Computed values

Task: estimate the PBEsol+DMFT at 600 K result for CrTiNb8O7 in P4/mmm (double counting: following, bands: pbesol, kelvin: 600).
Answer: proportion of states on the magnetic ions at the poorer edge of the DMFT band gap, defined as 0 if the gap is absent or set by a broad band 0.00 %

Task: estimate the r²SCAN result for BaCaPd₂O₅ in P2₁/m.
Answer: formation enthalpy -1.68 eV per atom

Task: estimate the r²SCAN result for ZrAuAl in F4̄3m.
Answer: formation enthalpy -0.66 eV per atom

Task: estimate the r²SCAN result for MnRu₃Si₄ in P2₁.
Answer: formation enthalpy -0.57 eV per atom

Task: estimate the r2SCAN+rVV10 result for AgAu₆Zn₂Al in P4/mmm.
Answer: density 14.86 g/cm3, formation energy with respect to competing phases 14 meV atom⁻¹, E_coh 3.51 eV per atom and Fermi-level density of states 0.25 per eV per atom

Q: What does r²SCAN give for FeRuIr (0001) in P3m1?
A: The surface formation energy is 2.30 J m⁻².

Task: estimate the r²SCAN result for MnCoB₂ (112) in Pmc2₁.
Answer: surface formation energy 2.18 J m⁻²

Q: What does r2SCAN+rVV10 give for MgNi₂Fe₂Sn₂Se₇ in Immm?
A: The V/N is 21.9 Å³ per atom.

Task: estimate the r2SCAN+U result for MgFeGeVO₆ in P1.
Answer: maximum local magnetic moment 3.39 μB, volume magnetization μ0M 0.00 T and FM stabilisation energy against the most favourable competing order -11 meV per magnetic atom

Q: What does B3LYP give for Cd₂TaN₃ in Cmc2₁?
A: The V/N is 15.9 Å³ per atom.

Task: estimate the r2SCAN+U result for Cs₄Na₂Cu₅AlF₂₄ in P1̄.
Answer: net magnetization 0.06 μ_B/atom

Q: What does vdW-DF3-opt2 give for NaSrMgBiSe in P4/nmm?
A: The formation enthalpy is -1.08 eV per atom.